The ligand transfer O* + SOBr2 → O-SOBr* + Br*, which hands Br to a top Si atom (originally bonded to 4 O) on amorphous SiO2 with 1.4 free OH per nm² (1.45 nm² supercell) was studied in r2SCAN+rVV10 (remark: one patch of a glass that a learned potential made; the site is in a strained three-membered ring; the surface is metastable, as it has a lower form), where its TS Bader partial charge on the reacting Si atom equals 3.20 e, its TS Bader partial charge on the reacting O atom equals -1.47 e, its TS Bader partial charge on the reacting S atom equals 1.66 e and its TS Bader partial charge on the reacting Br atom equals -0.31 e.